First-principles data

Task: estimate the HSE06 result for K on Al's site in wurtzite AlN in P63mc (charge +1, spin 3/2, about C3v symmetry, nucleus: Al with 4 N at 1.88 to 1.90 Å, 3.25 Å from the atom with the most spin, mean of 3 alike) (remark: a state with opposed spins is lower; the ground state is unsure; the isotropic part lacks core polarization).
Answer: aluminum-27 A-tensor principal value closest to zero 0.11 MHz, principal ²⁷Al hyperfine coupling of second-largest magnitude 0.18 MHz and largest-magnitude principal value of the ²⁷Al hyperfine tensor 0.94 MHz

Q: What does PBEsol on HSE06 geometries give for Se on P's site next to a vacancy of In in zinc-blende InP in F-43m (charge -1, spin 1/2, about Cs symmetry, nucleus: In with 4 P at 2.53 to 2.60 Å, 6.39 Å from the atom with the most spin, mean of 2 alike) (remark: the isotropic part lacks core polarization)?
A: The A$_{iso}$(¹¹⁵In) is 29.6 MHz and the anisotropic ¹¹⁵In hyperfine interaction constant b (A∥ = a + 2b) is 5.22 MHz.

Q: What does LAK with a full core hole on r²SCAN geometries give for an O atom (neighbours Ga at 1.78 Å (which has 5 O), Ga at 1.78 Å (4 O); 3.88 Å from the defect) at an O vacancy (charge 0; the missing O was bonded to 2 In and 2 Ga; nearest metals Ga at 1.0 Å, Ga at 2.2 Å, In at 2.2 Å, In at 2.8 Å and Ga at 3.2 Å) in In-Ga-O in the amorphous phase (In:Ga at. ratio 1:5) (spectral broadening 1 eV, measured ZnO peak used as the energy calibration standard) (remark: not checked against measurements; a learned potential made the glass)?
A: The oxygen K-edge photoabsorption cross section at peak 1 of 3 is 0.89 Mb, the peak absorption cross section at the oxygen K edge (2nd peak out of 3) is 0.89 Mb and the photoabsorption cross-section σ at the 3rd of 3 O K-edge peaks is 0.41 Mb.

Task: estimate the r²SCAN+rVV10 result for one Xe atom in amorphous GeS2 (at one cell's bottleneck, centred 2.1 Å from the nearest atom of the undisturbed glass, closest contact Xe to S 3.35 Å) (remark: a learned potential made the glass; bonds of the glass change; the top is approximate, as no saddle converged).
Answer: jump length across the barrier 4.2 Å, maximum net displacement of a glass atom in the jump over the barrier 0.5 Å, energy barrier for that single jump from its higher-energy side at coarser settings 0.35 eV and single-hop migration barrier from the deeper site (coarser settings) 0.59 eV

Task: estimate the LAK on r²SCAN geometries result for an H atom (neighbours In at 1.81 Å (which has 5 O), In at 2.13 Å (5 O); nearest O at 2.38 and 2.55 Å) at interstitial H (charge -1; as H on metal; nearest metals In at 1.8 Å, In at 2.1 Å, In at 2.8 Å, In at 3.1 Å and In at 3.2 Å) in In-Zn-O in the amorphous phase (In:Zn at. ratio 5:1) (remark: such values missed their lab check, which had only other elements; a learned potential made the glass; usually not the lowest form at this charge).
Answer: ²H quadrupolar coupling constant (C_Q) 0.059 MHz and EFG asymmetry parameter η 0.13

Q: What does HSE06+D3(BJ) give for an O vacancy near the interface of amorphous Al$_{2}$O$_{3}$ on monolayer WSe$_{2}$ (at a depth of 3.8 Å in amorphous Al$_{2}$O$_{3}$ from interface 2, 3-fold coordinated by Al) (remark: one site in one model; a nearby site is lower; a lower state of another sort isn't counted; not converged with the cell's size; a lower structure may be missing; this method missed its lab check; includes rebonding)?
A: The configuration-coordinate difference ΔQ between the +2 and 0 charge states is 10.8 amu^½ Å.

Q: What does RPBE//rev-vdW-DF2 give for the reaction Ni(CH3NC(CH3)NCH2)(Me-amd)* → Ni(Me-amd)* + CH3NC(CH3)NCH2* on Ni(111) (Me-amd: N,N'-dimethylacetamidinate) (remark: this method puts whole depositions too far uphill)?
A: The energy of reaction with all species adsorbed separately is -0.65 eV.

Task: estimate the rev-vdW-DF2 result for CH2NHC adsorbed on Co/Si-terminated CoSi2(110) (remark: this method missed its lab check).
Answer: E$_{f}$ [CH$_{4}$(g)/NH$_{3}$(g)/H$_{2}$(g) reference] 2.68 eV

Task: estimate the rev-vdW-DF2//r²SCAN+rVV10 result for the ligand transfer F* + Hacac → acac* + HF, which hands acac to a top In atom (originally bonded to 3 O and 3 F) on F-terminated bixbyite In$_{2}$O$_{3}$(111) (3.4 F nm⁻²) (1.78 nm² surface cell) (remark: not checked against measurements; the ligand ends on another atom).
Answer: energy of the separated products relative to the separated reactants -0.05 eV

Task: estimate the HSE06 ΔSCF on r²SCAN+rVV10 geometries result for a C atom (bonded to 3 H and In; one of 3 alike) of intact adsorbed InMe3 on amorphous Si$_{2}$N$_{2}$O (NH$_{2}$: 1.7 nm⁻², OH: 3.4 nm⁻², NH: 3.4 nm⁻²) (0.85 nm⁻² coverage) (remark: not checked against measurements; one small patch, and a learned potential made the glass; the surface is metastable, as it has a lower form).
Answer: C 1s core-level shift relative to C bonded to 3 H and In in gas-phase InMe3 -1.20 eV

Q: What does r²SCAN-D4/SMD//B3LYP-D4 give for the aqueous reaction S(O)2(OH)(OOH) + SiH2(OH)(PH2) → H2SO4 + SiH2(OH)(OPH2) (undissociated molecules at 1 mol/L in pure water, no explicit solvent) (remark: checked against only a few measurements)?
A: The ΔG$_{rxn}$ at 25 °C is -398.2 kJ mol⁻¹.

Task: estimate the r²SCAN+rVV10 result for the Au interstitial in tetragonal MgZnSe$_{2}$ in P$\bar{4}$m2, No. 115 (chemically ordered alloy).
Answer: QTAIM charge of the Au atom with the defect in the +1 charge state -0.13 e and QTAIM charge of the Au atom with the defect in the -1 charge state -1.09 e

Q: What does r²SCAN + T-matrix give for N on C's site in C in Fd-3m (charge -1) (remark: not checked against measurements)?
A: The frequency of the lowest phonon-scattering resonance, sharp or broad, determined from scattering phase shifts is 15 THz.

Task: estimate the HSE06 result for a Mg-on-Hf substitution complexed with a Ta-on-Hf substitution in ferroelectric orthorhombic HfO$_{2}$ (q = -2, S = 1/2, approximately C1 symmetry) (remark: the electron may be partly the host's own).
Answer: spin population summed over all Hf atoms 0.06 electrons, spin population summed over all Mg atoms 0.00 electrons, spin population summed over all O atoms 0.23 electrons and spin population summed over all Ta atoms 0.71 electrons

Q: What does r²SCAN-D4/SMD//B3LYP-D4 give for the aqueous cleavage of the Ge-O bond of Ge(OH)3-OSiH3 (a cluster model of SiGe's oxide) by H3PO4 (4 further explicit waters, etchant at 1 mol/L, associative path) (remark: this method missed its lab check)?
A: The maximum Gibbs energy rise from the reactants or any minimum to a later transition state at 25 °C is 38.9 kJ mol⁻¹ and the log10 of the per-bond transition state theory rate in s⁻¹ at 25 °C in 1 M etchant is 6.0.

Q: What does RPBE + harmonic transition-state theory on rescaled r²SCAN geometries and vibrations give for N migration by the interstitial mechanism in WC in P-6m2 (at rest N takes a site of C and pushes that atom out, in the fastest direction, nearly isotropic) (remark: not checked against measurements; a lower path may have been missed; most of the impurity would be trapped at vacancies, so a measured diffusivity would be lower)?
A: The log₁₀[D(100 °C)/(m² s⁻¹)] is -38.0, the log₁₀[D(400 °C)/(m² s⁻¹)] is -23.5, the log₁₀[D(800 °C)/(m² s⁻¹)] is -16.7, the Arrhenius activation energy E$_{a}$ of diffusion at 400 °C is 2.42 eV and the log10 of the diffusion pre-exponential factor D$_{0}$ (m²/s) at 400 °C is -5.4.

Q: What does r²SCAN on r²SCAN+rVV10 geometries give for the reaction La-O + NH3 → La-NH2 + H-O of one molecule with one La-O bond in La$_{2}$Hf$_{2}$O$_{7}$ in the amorphous state (for cleavage of one typical La–O bond of length 2.55 Å, La center bound to 8 O, departing O bound to 1 Hf and 3 La, angles at O of 101°, 111° and 115° to the bond) (remark: barely checked against measurements; a learned potential made the glass; other bonds change too; probably about 0.2 eV too low, to judge by coupled cluster on molecules; the search is unsure in glasses with a metal; the attacked bond doesn't fully break; a higher saddle may lie on the way)?
A: The E$_{act}$ with respect to the molecule's most favorable state next to the bond is 0.15 eV.

Task: estimate the r²SCAN result for Cl at an O vacancy near the interface of a HfO$_{2}$/SiO$_{2}$ stack on Si(001) (a-SiO$_{2}$ region, 0.1 Å from interface 1 (top face of Si(001) facing SiO$_{2}$)) (remark: one site in one model; the passivant doesn't stay bonded at the defect; its depth differs with its charge; not checked against measurements).
Answer: binding energy referenced to a single Cl atom in vacuum (p-type limit with E$_{F}$ at the Si VBM, positive for exothermic binding) 3.83 eV, binding energy E$_{b}$ with respect to a free Cl atom (E$_{F}$ at Si mid-gap, E$_{b}$ > 0 if bound) 4.21 eV and chlorine binding energy referenced to the free atom for a Fermi level at the silicon conduction band edge (positive when bound) 4.59 eV

Q: What does HSE06 on r²SCAN geometries give for an O atom (bonded to 3 Ga; 2.69 Å from the defect) at interstitial H (charge +1; as a hydroxyl; nearest metals Ga at 2.4 Å, Ga at 2.4 Å, Ga at 3.0 Å, Ga at 3.1 Å and In at 3.4 Å) in amorphous In-Ga oxide (In:Ga = 1:2) (remark: such values missed their lab check; a learned potential made the glass; the sign means little, as η is near 1)?
A: The ¹⁷O QCC (C_Q) is -4.54 MHz.

Q: What does harmonic transition-state theory on RPBE//rev-vdW-DF2 give for the reaction AlH2(N(CH3)3)* → AlH2* + N(CH3)3* on Al/Cu-terminated θ-CuAl2(101)?
A: The log10 of the forward rate coefficient in s⁻¹ at 200 °C is 6.9, the log10 of the forward rate coefficient in s⁻¹ at 300 °C is 8.2, the log10 of the forward rate coefficient in s⁻¹ at 400 °C is 9.1 and the log₁₀(k_−1/s⁻¹), reverse step, per site with θ = 1 for each reacting adsorbate, T = 300 °C is 9.9.

Task: estimate the HSE06 result for a Co-on-Hf substitution in HfZrO$_{4}$ in Pc, No. 7 (polar orthorhombic phase, Hf and Zr in alternate (001) planes, charge -1, spin 2, about C1 symmetry, nucleus: Hf with 7 O at 2.02 to 2.31 Å, 3.7 Å from the atom with the most spin) (remark: hardly checked against measurements for such a metal; the isotropic part lacks core polarization).
Answer: isotropic component of the ¹⁷⁷Hf hyperfine tensor 2.13 MHz and axial part (A∥ − A$_{iso}$)/2 of the ¹⁷⁷Hf hyperfine tensor 0.41 MHz

Q: What does harmonic transition-state theory on rev-vdW-DF2 give for the reaction HMe-amd* → Me-amd* + H* on Al-terminated Ni2Al3(10-11) (HMe-amd: N,N'-dimethylacetamidine, Me-amd: N,N'-dimethylacetamidinate) (remark: this method missed its lab check on barriers)?
A: The log10 of the forward rate coefficient in s⁻¹ at 200 °C is 4.3, the log10 of the forward rate coefficient in s⁻¹ at 300 °C is 6.1, the log10 of the forward rate coefficient in s⁻¹ at 400 °C is 7.3, the log₁₀(k_−1/s⁻¹), reverse step, per site with θ = 1 for each reacting adsorbate, T = 300 °C is -1.3 and the log₁₀ of the surface reaction probability per collision from the gas phase at 300 °C is 0.0.

Task: estimate the RPBE on r²SCAN geometries result for vacancy-mediated migration of Ca in hexagonal TaN in P$\bar{6}$2m, No. 189 (substitutional on the Ta site, paired with V_Ta) (remark: not checked against measurements; activation energies built on it missed their lab check).
Answer: migration energy in the (001) plane 3.53 eV, E$_{m}$ (3D), upper bound 3.89 eV and E$_{saddle}$,max (solute hops) − E$_{min}$ (solute–vacancy pair) 1.40 eV

Q: What does r²SCAN+rVV10 give for the reaction Al-O + NH3 → Al-NH2 + H-O of one molecule with one Al-O bond in Al$_{3}$O$_{3}$N in the amorphous state (at one 1.78 Å bond picked for a low transition state and for a low product, with the attacked Al bonded to 4 O and 1 N, and the leaving O to 3 Al at angles of 131° and 134° to the bond) (remark: barely checked against measurements; a learned potential made the glass; other bonds change too; probably about 0.2 eV too low, to judge by coupled cluster on molecules; the search is unsure in glasses with a metal; the attacked bond doesn't fully break)?
A: The ΔE‡ (relative to the separated gas molecule and glass) is 1.12 eV.

Q: What does PBEsol give for the Si adatom on Ni/Si-terminated δ-Ni2Si(011) (ideal cut, lowest-energy termination) (remark: not checked against measurements; may depend on the cell's size; this ideal face wouldn't be stable in equilibrium)?
A: The ΔE$_{f}$^eff vs. stoichiometric bulk at 300 °C is 0.34 eV.

Q: What does r²SCAN+rVV10 give for a surface Ga atom (bonded to 4 O, and to N of the adsorbate; 0.2 Å below the adsorbate-free surface's top heavy atom) beside reacted SiMe2(NMe2)2 (split into C4H12NSi (on Ga and O) and C2H6N (on Ga)) on bare β-Ga$_{2}$O$_{3}$ (010) surface (0.73 nm⁻² coverage) (remark: the surface is metastable, as it has a lower form; other products may be lower)?
A: The shortest Ga-O bond distance is 1.80 Å, the maximum bond distance r$_{max}$(Ga–O) is 2.03 Å and the Ga–N bond length to the adsorbate is 2.14 Å.

Task: estimate the HSE06//r²SCAN+rVV10 result for the clean rutile GeO$_{2}$(110) surface after O → 2 Br exchange at 5.6 O sites per nm² (1.07 nm² surface cell) (remark: a rebuilt layer, which a real surface needn't reach; sensitive to the slab's thickness).
Answer: HOMO level of the slab's upper half relative to vacuum -7.83 eV and lowest unoccupied state in the upper half of the slab, referenced to the vacuum level -3.88 eV

Q: What does r²SCAN give for Sc migration in bulk fcc Rh (remark: this method missed its lab check)?
A: The activation energy for diffusion (including any defect formation energy) is 3.51 eV.

Q: What does r²SCAN give for Mo segregant at the Ta-terminated Rh(111)/WC-type TaN(0001) coincidence interface (most open Rh site, solute density 1/1.00 nm⁻², coincidence cell 16:13, twist 13.9°, ε(TaN) = 1.5%, 1.5%) (remark: not checked against measurements; an idealized interface, with no sites tried inside the TaN)?
A: The E$_{seg}$ relative to a substitutional site in bulk Rh (negative if bound) is 1.01 eV.

Q: What does HSE06 + transition-state theory with a kT/h prefactor give for a Si dangling bond back-bonded to three N atoms near the interface of Si$_{3}$N$_{4}$ on the polar faces of Al$_{0.25}$Ga$_{0.75}$N (5.1 Å into the amorphous Si3N4 from interface 2, the N face, (000-1), of Al0.25Ga0.75N against Si3N4, total charge 0, reaction: among the atoms of Si-H + NH3, a step that breaks Si-H, Si-H and N-H and forms Si-H, Si-H and H-N) (remark: one path at one site in one model; a more direct path may be much lower; not checked against measurements)?
A: The common logarithm of the forward rate coefficient in s⁻¹, with zero-point correction, at 125 °C is -9.6, the common logarithm of the forward rate coefficient in s⁻¹, with zero-point correction, at 400 °C is -0.2, the log10 k_−1 (k_−1 in s⁻¹, reverse step, ZPE-corrected) at 125 °C is -9.6 and the log10 k_−1 (k_−1 in s⁻¹, reverse step, ZPE-corrected) at 400 °C is -0.2.

Task: estimate the RPBE on r²SCAN geometries result for a W-on-Si substitution in hexagonal Pd$_{2}$Si in P$\bar{6}$2m, No. 189 (lowest-energy inequivalent site, rich limits bounded by the elemental phases or spontaneous vacancy formation, competing compounds not considered) (remark: not checked against measurements).
Answer: heat of solution of bulk tungsten at the Pd-rich limit 1.42 eV and heat of solution of bulk tungsten at the Si-rich limit 3.40 eV

Task: estimate the r²SCAN molecular dynamics result for one impact of a neutral 25 eV Ne atom on rearranged form of bare β-Si3N4(0001) (incident along the normal, on a line that passes 1.78 Å from N 0.8 Å below the top and 0.46 Å from Si 1.9 Å below the top, slab at 0 K, depths below the host's highest atom, negative above it) (remark: one trajectory, not a mean).
Answer: ΔPE at 115.8 fs 7.30 eV and ΔPE at 157 fs 6.62 eV